Calculated properties

Crystal  Method  Work of separation W_sep [J/m^2]  Adhesion energy W_ad (capped at twice the metal's surface energy) [J/m^2]  Equilibrium wetting angle θ_eq [degrees]  Interfacial distance [Å]
S-ended 211 MAX-structured Ti2SC(0001) with a Cu(111) overlayer  r2SCAN+rVV10  1.89  1.89  89  2.12